Simulation summary

At the r2SCAN meta-GGA level, NaSrLaF6 in P3, no. 143 shows a density of 4.75 g/cm³, an energy above competing phases of -14 meV/atom and a cohesive energy of 5.43 eV/atom.

At the VASP (PBEsol with hybrid band edges) level, CdTe with 10^15.8 arsenic dopant atoms per cubic centimetre, synthesized at 1000 °C with the anion share set to 0.3 shows a log10 of the holes per cm³ of 16.89, a log10 of the compensating charge per cm³ of 16.28 and a supersaturation of -1.20 eV.

At the r2SCAN+rVV10 level, OsSi4P4(001) surface in P1, no. 1 shows a semilocal ionisation energy of 5.61 eV and a semilocal electron affinity of 4.02 eV.

According to vdW-DF-cx, SrSeCl in C2/m, no. 12 has a formation energy of -1.94 eV/atom.

According to our DFT code (PBEsol), GaN: GaN with 2 N and 2 H added, in charge state +2, structure bc6ea7 has an energy from the start of -3.63 eV.

According to G0W0 from r2SCAN, ordered BSe0.5S0.5 in P-3m1, no. 164 has a calculated band gap by G0W0 of 3.10 eV.

According to r2SCAN meta-GGA, Nb3P4S3 in Im-3m, no. 229 has a formation energy of -0.70 eV/atom.

According to HSE06 hybrid DFT, KIn3S4 in I422, no. 97 has a calculated least direct gap of 2.66 eV.

According to our DFT code (PBEsol), Si: the Si(001) surface with 1 O, 1 Si and 1 H added, structure ef5089 has an energy from the start of -1.31 eV.

According to r2SCAN meta-GGA, AcIr3B2(10-1) surface in C2/m, no. 12 has a work function of 3.79 eV.

According to our DFT code (PBE), the Ir(111)-supported Pt layer has a d-band centre of -2.69 eV, a lowest exchange energy with the second layer of 0.48 eV, a height of OH above the scaling line of 0.11 eV and an overpotential of oxygen reduction of 0.660 V.

At the RPBE level, τ-manganese aluminum(101) surface in P4/mmm, no. 123 shows an adsorption energy of Cl by RPBE of -1.11 eV.

At the HSE06 hybrid DFT level, Ba2PCl in R-3m shows a calculated band gap of 1.83 eV.

At the r2SCAN meta-GGA level, TlY2F7 in Pmmn, no. 59 shows a volume of 17.0 Å³/atom.

According to HSE06 hybrid DFT, Ag2SiSe3 in P1, no. 1 has a calculated band gap of 2.06 eV.

According to r2SCAN+U, a neutral O vacancy in layered LiVO2 in R-3m has a change of the net moment by a vacancy of 0.00 μB.